Simulation summary

| crystal | space group | system | functional | remark | outward relaxation relative to the bulk-terminated position [Å] | magnitude of the lateral shift from the unrelaxed bulk position [Å] | net Bader charge [e] | shortest Al-Ru interatomic distance [Å] | atomic magnetic moment [μ_B] |
|---|---|---|---|---|---|---|---|---|---|
| cubic RuAl(211) surface | Pm-3m | topmost Al site, optimized 1×1 slab, 15.8 Å thick, cut between layers with spacing d = 1.22 Å, Ru + Al termination at both top and bottom | DFT-r2SCAN | r2SCAN probably overstates the clean faces' magnetism | -0.09 | 0.09 | 1.51 | 2.478 | 0.01 |